Computed values

With r2SCAN, we obtain for Sc2InGe (P2_1/m) an interband ε2 (0.5 eV) of 35, an interband ε2 (0.75 eV) of 30, an interband ε2 (1 eV) of 19, an interband ε2 (1.25 eV) of 15, an interband ε2 (1.5 eV) of 13 and an interband ε2 (2 eV) of 16.